DFT results

With LDA, we obtain for the HgZn₂Se₃(010) surface (space group Cc) (d_slab = 12.3 Å) a calculated band gap of 1.15 eV.
With r²SCAN, we obtain for the Ti₄IrCu(110) surface (space group P4/mmm) (d_slab = 8.5 Å) a calculated band gap of 0.00 eV.
Calculations on the GaAl₂N₂P(112̄0) surface (space group P3m1) (d_slab = 5.0 Å) with GGA-PBEsol yield a calculated band gap of 0.86 eV.
Calculations on Mo₃WSe₆S₂ (space group Cm) with HSE06+D3(BJ) yield a calculated band gap of 1.33 eV.
With GGA-PBEsol, we obtain for the (110) surface of RhSn2 (space group Fm-3m) (11.2 Å film) a calculated band gap of 0.00 eV. Measurements on bulk RhSn2 (C16, I4/mcm) find a band gap of 0 eV (a metal, no gap).
With GGA-PBEsol, we obtain for the CaBi₂O₄(010) surface (space group Fdd2) (d_slab = 11.9 Å) a calculated band gap of 2.14 eV.
Calculations on the (001) surface of Sr4CaO5 (space group I4/m) (5.1 Å film) with r2SCAN+D3(BJ) yield a calculated band gap of 2.66 eV.
With r²SCAN, we obtain for the HfNi₄P₂(001) surface (space group P4₂/mnm) (d_slab = 7.1 Å) a calculated band gap of 0.00 eV.
With r²SCAN, we obtain for LiAlS₂ (space group I4̄2d) a calculated band gap of 4.04 eV.
Calculations on the B₅As₃Sb₂(100) surface (space group C2) (d_slab = 3.9 Å) with LDA yield a calculated band gap of 0.00 eV.
With HSEsol+SOC, we obtain for IrGa₂O₆ (space group Pnnm) a calculated band gap of 0.00 eV.
Calculations on the Sr₅Ga₂(001) surface (space group C2/c) (d_slab = 12.1 Å) with r2SCAN+SOC yield a calculated band gap of 0.00 eV.
With HSE, we obtain for the LaSb(110) surface (space group P4/mmm) (d_slab = 14.6 Å) a calculated band gap of 0.00 eV. In the lab, bulk LaSb (NaCl type, Fm-3m) shows a band gap of 0 eV (a metal, no gap).
With rMGGAC, we obtain for Ni₅GeS₂ (space group I4/mmm) a calculated band gap of 0.00 eV.
Calculations on the LaCoPoO₆(112̄0) surface (space group P312) (d_slab = 10.4 Å) with HISS yield a calculated band gap of 1.79 eV.
With HSE, we obtain for Mn₂FePtNi₆Pd₂ (space group P1) a calculated band gap of 0.00 eV.